DFT results

## Ca₃IrO₆ (space group R3̄)
r2SCAN with the gap of HSE06, with independent particles results
optical constant k of the film at 248 nm: 0.04
index of refraction of the film at 248 nm: 1.60

## NiGaAlO₄ (space group Imma)
r2SCAN with the gap of HSE06, with independent particles results
optical constant k of the film at 248 nm: 0.30
index of refraction of the film at 248 nm: 2.19

## rhombohedral GeSe
r2SCAN+D4 with the gap of HSE06, with independent particles results
optical constant k of the film at 248 nm: 2.86
index of refraction of the film at 248 nm: 1.59

## Fe₂Ni₅ (space group C2/c)
r2SCAN, with independent particles results
optical constant k of the film at 248 nm: 2.21
index of refraction of the film at 248 nm: 1.18

## Hf6CN5 (space group C2/m)
r2SCAN, with independent particles results
optical constant k of the film at 248 nm: 0.78
index of refraction of the film at 248 nm: 2.63

## NiAsSe (space group P2₁3)
r2SCAN, with independent particles results
optical constant k of the film at 248 nm: 2.32
index of refraction of the film at 248 nm: 1.85

## inverse trirutile Cr2WO6 (space group P42/mnm)
r2SCAN+U with the gap of HSE06, with independent particles results
optical constant k of the film at 248 nm: 0.69
index of refraction of the film at 248 nm: 2.74

## Gd₂O₂Te (space group I4/mmm)
r2SCAN with the gap of HSE06, with independent particles results
optical constant k of the film at 248 nm: 1.36
index of refraction of the film at 248 nm: 2.88

## Bi₄Mn₃ScO₁₂ (space group C2)
r2SCAN with the gap of HSE06, with independent particles results
optical constant k of the film at 248 nm: 0.29
index of refraction of the film at 248 nm: 2.81

## Sc₃WO₇ (space group C222₁)
r2SCAN+U with the gap of HSE06, with independent particles results
optical constant k of the film at 248 nm: 0.69
index of refraction of the film at 248 nm: 2.71

## Y₈As₃S₄ (space group C2/m)
r2SCAN, with independent particles results
optical constant k of the film at 248 nm: 1.30
index of refraction of the film at 248 nm: 2.23

## Sc₂C (space group P3̄m1)
r2SCAN+D4, with independent particles results
optical constant k of the film at 248 nm: 1.86
index of refraction of the film at 248 nm: 1.80

## NdVO3 (space group P21/m)
r2SCAN+U with the gap of HSE06, with independent particles results
optical constant k of the film at 248 nm: 0.16
index of refraction of the film at 248 nm: 2.53

## K2NiF4-type K₂CoF₄
r2SCAN with the gap of HSE06, with independent particles results
optical constant k of the film at 248 nm: 0.00
index of refraction of the film at 248 nm: 1.47

## Sr₂FeO₃ (space group Immm)
r2SCAN with the gap of HSE06, with independent particles results
optical constant k of the film at 248 nm: 0.79
index of refraction of the film at 248 nm: 2.45

## YHf3N4 (space group P63/mmc)
r2SCAN, with independent particles results
optical constant k of the film at 248 nm: 0.88
index of refraction of the film at 248 nm: 2.56

## Co3S4 (space group Fd-3m)
r2SCAN with the gap of HSE06, with independent particles results
optical constant k of the film at 248 nm: 1.88
index of refraction of the film at 248 nm: 2.51

## AlZr₄N₃ (space group P6₃/mmc)
r2SCAN, with independent particles results
optical constant k of the film at 248 nm: 1.36
index of refraction of the film at 248 nm: 2.25

## VCo (space group Pm3̄m)
r2SCAN, with independent particles results
optical constant k of the film at 248 nm: 3.27

## Hf₂NbSi₂ (space group P4/mbm)
r2SCAN, with independent particles results
optical constant k of the film at 248 nm: 2.25
index of refraction of the film at 248 nm: 2.43

## AuIn (space group P63/mmc)
r2SCAN, with independent particles results
optical constant k of the film at 248 nm: 1.70
index of refraction of the film at 248 nm: 0.99

## Sr₆Sn₂ON (space group Fm3̄m)
r2SCAN, with independent particles results
optical constant k of the film at 248 nm: 1.76
index of refraction of the film at 248 nm: 1.37

## BiWSbO₆ (space group C2)
r2SCAN with the gap of HSE06, with independent particles results
optical constant k of the film at 248 nm: 0.34
index of refraction of the film at 248 nm: 3.03

## Cu₂FeO₂(BO₃) (space group P2₁/c)
r2SCAN+U with the gap of HSE06, with independent particles results
optical constant k of the film at 248 nm: 0.74
index of refraction of the film at 248 nm: 2.43